DFT (PBE) gives ScGaO3 (space group C2/m) ((010) biaxial strain, ε = +1.2%) a length of lattice vector a of 13.13 Å, a cell parameter along the b axis of 3.177 Å, a unit-cell parameter c of 6.085 Å, a D_calc of 4.358 g/cm3, an average nearest-neighbor distance ⟨d_NN⟩ of 1.918 Å and a shortest bond length from Ga to its first coordination sphere of 1.870 Å.